Relaxed structures from a DFT study of CH3O adsorbed on Mo(110) precovered with 6.2 I per nm²

They can include metastable forms and reference structures, such as a clean host or a free molecule. Learned potentials proposed many of the starting structures, and made any amorphous part.

A slab (CH3I7Mo64O), relaxed in rev-vdW-DF2 with the first 32 atoms held:
76
Lattice="10.9074 0 0 -3.6358 10.2836 0 0 0 22.5" pbc="T T F"
Mo 0 0 6
Mo 2.727 0 6
Mo 5.454 0 6
Mo 8.181 0 6
Mo -0.909 2.571 6
Mo 1.818 2.571 6
Mo 4.545 2.571 6
Mo 7.272 2.571 6
Mo -1.818 5.142 6
Mo 0.909 5.142 6
Mo 3.636 5.142 6
Mo 6.363 5.142 6
Mo -2.727 7.713 6
Mo 0 7.713 6
Mo 2.727 7.713 6
Mo 5.454 7.713 6
Mo 0.909 1.285 8.226
Mo 3.636 1.285 8.226
Mo 6.363 1.285 8.226
Mo 9.089 1.285 8.226
Mo 0 3.856 8.226
Mo 2.727 3.856 8.226
Mo 5.454 3.856 8.226
Mo 8.181 3.856 8.226
Mo -0.909 6.427 8.226
Mo 1.818 6.427 8.226
Mo 4.545 6.427 8.226
Mo 7.272 6.427 8.226
Mo -1.818 8.998 8.226
Mo 0.909 8.998 8.226
Mo 3.636 8.998 8.226
Mo 6.363 8.998 8.226
Mo 10.901 0.005 10.447
Mo 1.84 2.56 10.438
Mo 7.248 2.588 10.447
Mo -0.015 7.723 10.447
Mo 5.472 7.695 10.438
Mo 2.733 0.003 10.459
Mo 8.186 0.008 10.482
Mo 4.547 2.57 10.464
Mo 9.993 2.564 10.482
Mo -1.809 5.133 10.467
Mo 0.907 5.141 10.476
Mo 3.624 5.15 10.461
Mo 6.364 5.141 10.464
Mo 2.727 7.715 10.476
Mo 8.18 7.706 10.459
Mo 1.83 10.278 10.467
Mo 3.662 1.26 12.548
Mo 5.408 3.889 12.543
Mo 7.304 6.412 12.549
Mo -1.823 9.002 12.523
Mo 9.019 1.336 12.569
Mo 0.074 3.793 12.553
Mo 1.747 6.478 12.555
Mo 3.721 8.95 12.553
Mo 0.9 1.272 12.739
Mo 2.721 3.839 12.741
Mo 4.559 6.438 12.741
Mo 6.372 9.011 12.739
Mo 6.384 1.291 12.758
Mo 8.182 3.835 12.759
Mo -0.908 6.423 12.757
Mo 0.914 8.998 12.757
O 10.229 0.48 14.088
I 2.532 1.911 15.009
I 6.385 3.198 15.015
I -0.975 4.523 14.996
I 2.826 5.714 14.977
I 6.313 7.26 15.009
I -0.836 8.304 15.005
I 2.683 9.695 14.996
C 10.098 0.574 15.52
H 9.123 0.159 15.816
H 10.168 1.63 15.816
H -3.633 10.28 15.986

A slab (CH3I7Mo64O), relaxed in rev-vdW-DF2 with the first 32 atoms held:
76
Lattice="10.9074 0 0 -3.6358 10.2836 0 0 0 22.5" pbc="T T F"
Mo 0 0 6
Mo 2.727 0 6
Mo 5.454 0 6
Mo 8.181 0 6
Mo -0.909 2.571 6
Mo 1.818 2.571 6
Mo 4.545 2.571 6
Mo 7.272 2.571 6
Mo -1.818 5.142 6
Mo 0.909 5.142 6
Mo 3.636 5.142 6
Mo 6.363 5.142 6
Mo -2.727 7.713 6
Mo 0 7.713 6
Mo 2.727 7.713 6
Mo 5.454 7.713 6
Mo 0.909 1.285 8.226
Mo 3.636 1.285 8.226
Mo 6.363 1.285 8.226
Mo 9.089 1.285 8.226
Mo 0 3.856 8.226
Mo 2.727 3.856 8.226
Mo 5.454 3.856 8.226
Mo 8.181 3.856 8.226
Mo -0.909 6.427 8.226
Mo 1.818 6.427 8.226
Mo 4.545 6.427 8.226
Mo 7.272 6.427 8.226
Mo -1.818 8.998 8.226
Mo 0.909 8.998 8.226
Mo 3.636 8.998 8.226
Mo 6.363 8.998 8.226
Mo 0.002 0.009 10.444
Mo 4.528 2.586 10.439
Mo 0.898 5.15 10.439
Mo 3.631 5.125 10.419
Mo 2.741 7.717 10.411
Mo 5.462 7.703 10.448
Mo 2.728 0.006 10.454
Mo -0.901 2.561 10.461
Mo 1.815 2.566 10.459
Mo 7.272 2.572 10.459
Mo 6.362 5.139 10.469
Mo 9.076 5.17 10.514
Mo -2.724 7.709 10.496
Mo -0.02 7.719 10.498
Mo 1.814 10.281 10.474
Mo 4.533 10.279 10.481
Mo 6.301 1.355 12.546
Mo 2.7 3.887 12.522
Mo 4.511 6.442 12.51
Mo 6.332 9.011 12.539
Mo 0.942 1.221 12.57
Mo 8.235 3.807 12.562
Mo 1.812 6.431 12.607
Mo 1.009 8.949 12.568
Mo 3.632 1.306 12.719
Mo 9.072 1.287 12.745
Mo -0.019 3.878 12.714
Mo 5.466 3.862 12.713
Mo -0.888 6.409 12.676
Mo -1.858 9.055 12.713
Mo 3.633 9.015 12.751
Mo 7.191 6.417 12.856
O -2.204 7.37 14.122
I 5.286 7.667 14.882
I 7.212 0.592 15.011
I -0.119 1.94 15
I 3.705 3.256 14.999
I 7.24 4.376 15.039
I 0.647 5.679 15.018
I -0.055 9.845 14.959
C -2.275 7.54 15.553
H -2.796 8.484 15.768
H 8.084 6.7 15.995
H -1.263 7.567 15.973

A slab (I7Mo64), relaxed in rev-vdW-DF2 with the first 32 atoms held:
71
Lattice="10.9074 0 0 -3.6358 10.2836 0 0 0 22.5" pbc="T T F"
Mo 0 0 6
Mo 2.727 0 6
Mo 5.454 0 6
Mo 8.181 0 6
Mo -0.909 2.571 6
Mo 1.818 2.571 6
Mo 4.545 2.571 6
Mo 7.272 2.571 6
Mo -1.818 5.142 6
Mo 0.909 5.142 6
Mo 3.636 5.142 6
Mo 6.363 5.142 6
Mo -2.727 7.713 6
Mo 0 7.713 6
Mo 2.727 7.713 6
Mo 5.454 7.713 6
Mo 0.909 1.285 8.226
Mo 3.636 1.285 8.226
Mo 6.363 1.285 8.226
Mo 9.089 1.285 8.226
Mo 0 3.856 8.226
Mo 2.727 3.856 8.226
Mo 5.454 3.856 8.226
Mo 8.181 3.856 8.226
Mo -0.909 6.427 8.226
Mo 1.818 6.427 8.226
Mo 4.545 6.427 8.226
Mo 7.272 6.427 8.226
Mo -1.818 8.998 8.226
Mo 0.909 8.998 8.226
Mo 3.636 8.998 8.226
Mo 6.363 8.998 8.226
Mo 10.897 0.007 10.405
Mo 1.824 2.559 10.447
Mo 5.466 7.711 10.447
Mo 8.177 0.02 10.469
Mo 4.547 2.568 10.474
Mo 7.253 2.584 10.473
Mo 9.978 2.568 10.469
Mo -1.806 5.132 10.461
Mo 0.905 5.14 10.471
Mo 6.366 5.141 10.474
Mo 3.621 5.152 10.454
Mo -2.715 7.702 10.471
Mo -0.012 7.721 10.459
Mo 2.727 7.717 10.471
Mo -0.895 10.276 10.471
Mo 1.832 10.275 10.461
Mo 1.763 6.466 12.548
Mo -1.898 9.055 12.532
Mo 0.894 1.308 12.644
Mo 3.697 1.258 12.575
Mo 9.138 1.252 12.564
Mo 0.036 3.808 12.556
Mo 5.383 3.907 12.566
Mo 7.318 6.379 12.576
Mo 3.694 8.98 12.556
Mo 6.336 9.005 12.644
Mo 2.72 3.842 12.744
Mo 4.556 6.439 12.744
Mo 6.366 1.299 12.76
Mo 8.169 3.849 12.76
Mo -0.916 6.418 12.755
Mo 0.916 9.008 12.755
I 2.374 1.893 14.974
I 6.392 3.193 15.004
I -0.982 4.5 15.01
I 2.853 5.695 14.968
I 6.278 7.415 14.974
I -0.818 8.291 14.957
I 2.702 9.709 15.01
